First-principles data

[SevenNet-0 (machine-learned potential)] Mg2ZnNiO4 (space group #6) (remark: doubtful: the cell and its end members may not have kept one structure): energy of mixing from MgZnO2 and MgNiO2 in the P3m1 structure = 32.31 meV/atom
[DFT (r2SCAN)] Mg4Zn3NiO8 (space group #156) (remark: doubtful: the cell and its end members may not have kept one structure): energy of mixing from MgZnO2 and MgNiO2 in the P3m1 structure = 38.13 meV/atom
[rigid-ion Morse (force field)] Mg4ZnNi3O8 (space group #187) (remark: doubtful: the cell and its end members may not have kept one structure): energy of mixing from MgZnO2 and MgNiO2 in the P3m1 structure = -6.623 meV/atom